Calculated properties

We ran PBEsol on the band of the Si-O stretch of OH bonded to Si (mixed with the bend of OH bonded to Si; motion of the slab's own bonds; the lower in wavenumber of 2 such; one mode per cell) at the reacting site after the step O-H* + SiCl4 → O-SiCl3* + HCl on amorphous SiO$_2$ slab bearing 4.1 OH per square nanometer of surface (cell area 1.5 nm²) (remark: not checked against measurements; one small patch, and a learned potential made the glass; another conformer than in r2SCAN+rVV10; the product may have lower forms) and found that its infrared intensity (per cell, field normal to the surface) is 55 km/mol.